| Formula | Case | Theory | Remark | Result |
|---|---|---|---|---|
| crystalline Hf3Lu on amorphous ZrO2 with 2 O/nm² between them | - | r2SCAN with HSE06 band edges | a learned potential made the glass; doubtful | p-type SBH 4.284 eV |
| β-Ga2O3/β-Al1.5In0.5O3 on β-Al1.5In0.5O3(010) | - | a dielectric-dependent hybrid + spin-orbit coupling | this method failed a lab check: barrier for holes | valence band offset Ev(first layer) − Ev(second layer) 0.249 eV |
| substitutional Sn on the Si site at the C49-TiSi2(021)/Si(110) interface | 1.19 x 10^14 cm^-2 | r²SCAN | the contact is strongly strained; an idealized interface; this method failed its lab check | segregation energy from bulk Si -0.64 eV; segregation energy from bulk C49-TiSi2 -1.08 eV; transfer energy of the impurity from bulk Si to bulk C49-TiSi2 0.45 eV |
| NiSb/InGaAs2(001) interface | - | r2SCAN with HSE06 band edges | this method failed a lab check: a barrier's change between two contacts on one III–V crystal; this method failed a lab check: a barrier's change between two nitrides or other such compounds on Si or Ge | n-type SBH -0.03 eV; p-type SBH 0.55 eV |
| Mg on diamond(111) | - | r²SCAN | - | specific interfacial energy 2.80 J m⁻² |
| AlP(110)/InGaP2(100) [zincblende (110)] heterojunction, coincidence cell 3 | - | HSE06 | this method missed its lab check | valence band offset Ev(film) − Ev(substrate) -0.81 eV; conduction band offset Ec(film) − Ec(substrate) -0.34 eV |
| monolayer SnSe on TaC(100) | - | r2SCAN+rVV10 | the sheet didn't stay whole | work per unit area to rigidly separate the interface 0.811 J m⁻²; interlayer distance 2.93 Å; contact work function 3.628 eV; change in vacuum level upon adsorption of the 2D material 0.086 eV |
| GaSnTe (2L) | - | r2SCAN+rVV10 | this method failed a lab check: work of separation | W_sep 0.241 J m⁻² |
| C49-TiSi2/Si(111) interface, with segregated Sn | - | r2SCAN with HSE06 band edges | this method failed its lab check | n-type SBH 0.46 eV; p-type SBH 0.66 eV |
| a-Mg0.7La0.3O1.15–GaN interface | - | dielectric-dependent PBE0 | a learned potential made the glass | theoretical insulator bandgap Eg 5.375 eV |
| TiAl2/ZnTe(110) interface | - | r2SCAN with HSE06 band edges | this method failed its lab check | n-type SBH 1.16 eV; p-type SBH 0.80 eV |
| ScGa/O-terminated diamond(001) interface | - | r2SCAN with HSE06 band edges | this method failed its lab check | n-type SBH 3.10 eV; p-type SBH 2.20 eV |
| a-Si2Ta2O9–InGaP2 interface | - | r²SCAN | a learned potential made the glass; this method failed its lab check | volumetric mass density of the gate dielectric 4.570 g/cm3; insulator ε∞ 2.940 |
| Hf in place of Ni at the interface of NiSi(100) on Si(111) | 1.3×10¹⁴ per cm² | r²SCAN | another sort of site lies lower; the contact is strongly strained; an idealized interface; this method failed its lab check | E(solute at interface) − E(solute in bulk NiSi) -1.06 eV |
| La2Zr2O7(110)/Au(111) junction | - | r2SCAN+rVV10 | this method missed its lab check | bulk-crystal DC dielectric constant of the film material in the thickness direction 28.1; bulk high-frequency dielectric constant of the film material along the film normal 4.48 |
| P6/mmm LaZn5(11-21) on Pnma Cr3C(010) | - | r2SCAN+rVV10 | - | ideal work of separation 4.08 J m⁻²; minimum interfacial distance 2.39 Å; work function of the film minus that of the substrate -1.05 eV |